Computed values

La$_2$Pt$_2$Au (P4/mbm), neutral hydrogen at an interstitial site, 30-atom supercell, referenced to the pure elements by r2SCAN meta-GGA => formation energy -0.2 eV